Task: estimate the DFT (PBEsol) result for an uncharged 180° domain wall in an SnS-type monolayer of PbGeSe₂ (Ge and Se above, Pb and Se below) (started on a row with an upper metal, two walls per 10 cells) (remark: not checked against measurements; the wall may be at a saddle, and functionals differ widely).
Answer: domain wall energy (negative if stripe domains are favored) 37.79 meV/Å, wall width from the steepest gradient between rows 6.4 Å and maximum polar displacement between domain walls normalized to the single-domain value 1.11